DFT results

Q: What does transition-state theory on HSE06-D3(BJ)//r2SCAN+rVV10 give for the reaction SiH4(g) + H* → SiH3* + H2(g) (exchange with a surface group; the molecule's Si atom gives one of its own H atoms to the leaving group, and takes the surface's) at a surface Si atom on H-covered Si(001)-2×1, with one Ge atom just under the site (2.36 nm² surface cell) (remark: not checked against measurements; a lower path may exist)?
A: The log10 of the number of barrier crossings per second per free site from the gas at 1 Torr, 400 °C is -10.8, the log10 of the number of barrier crossings per second per free site from the gas at 1 Torr, 600 °C is -6.9, the log10 of the number of barrier crossings per second per free site from the gas at 1 Torr, 800 °C is -4.5, the log10 of the number of barrier crossings per second per free site from the gas at 1 Torr, 1000 °C is -2.8, the common logarithm of the rate constant in s⁻¹ for the adsorbed reactant to cross the barrier at 400 °C is -3.9 and the common logarithm of the rate constant in s⁻¹ for the adsorbed reactant to cross the barrier at 600 °C is 0.2.

Task: estimate the r2SCAN+rVV10 result for the band of the symmetric C-H stretch of CH3 bonded to Si (3 modes per cell) at the reacting site after the step SiMe3Cl → SiMe3* + Cl* on clean silicon (100) surface with p(2×2) dimer buckling (cell area 1.2 nm²) (remark: the product may have lower forms).
Answer: intensity-weighted mean harmonic frequency 3005 cm-1, anharmonic vibrational frequency in the Morse approximation 2877 cm-1 and harmonic frequency ω of the deuterated analog (D for H) 2158 cm-1

Q: What does optB88-vdW//rev-vdW-DF2 give for the surface reaction CH3NCH_ads → CH3N_ads + CH_ads on NbSi2(10-12), Si termination (remark: not checked against measurements)?
A: The reaction energy with each species adsorbed separately is -1.10 eV.

Task: estimate the r²SCAN result for an O atom (neighbours Ga at 1.82 Å (which has 4 O), Zn at 1.92 Å (4 O), In at 2.15 Å (4 O); 2.68 Å from the defect) at an O vacancy (charge +2; the missing O was bonded to 2 Ga and 1 Zn; nearest metals Zn at 2.6 Å, Ga at 3.0 Å, Zn at 3.1 Å, Ga at 3.1 Å and In at 3.1 Å) in amorphous In-Ga-Zn-O (In:Ga:Zn = 1:1:4) (remark: not checked against measurements; a learned potential made the glass; includes a lasting rearrangement of the glass; without the cell's charged background, about 0.2 eV higher per unit of positive charge; with the core hole its sign may differ).
Answer: O 1s XPS binding energy shift (initial-state approximation) referenced to the mean of all O sites in the defect-free film 0.15 eV and initial-state O 1s core-level binding energy shift relative to the same atom in the defect-free structure -0.33 eV